According to r2SCAN+U, cubic lead titanium oxide (PbTiO<sub>3</sub>) in #227 has a bulk elastic modulus of 151 GPa. In the lab, PbTiO3 (P4mm) shows a bulk modulus of 81.56 GPa.
According to DFT-r2SCAN, tetragonal PdPtIn<sub>2</sub> in #123 has a bulk elastic modulus of 146 GPa.